ordered Hf0.25Ti0.25Zr0.5O2 (space group I-42m), neutral Zr vacancy (VZr), pure-element reservoirs, 24-atom supercell
functional: GGA-PBEsol
remark: doubtful: it includes the strain energy of another functional's geometry
defect formation energy: 16.76 eV

InGa5As2Sb4 (space group P3m1), neutral Ga vacancy (VGa) (site 4 of 5), pure-element reservoirs, 36-atom supercell
functional: GGA-PBEsol
remark: doubtful
defect formation energy: 1.93 eV

PbMg2S3O12 (space group P63/m), neutral H interstitial (H_i), pure-element reservoirs, 36-atom supercell
functional: GGA-PBE
defect formation energy: 2.56 eV

Ge3C (space group P-6m2), neutral Ge vacancy (VGe) (site 3 of 3), germanium-rich, 32 atoms/cell
functional: r2SCAN meta-GGA
defect formation energy: 0.32 eV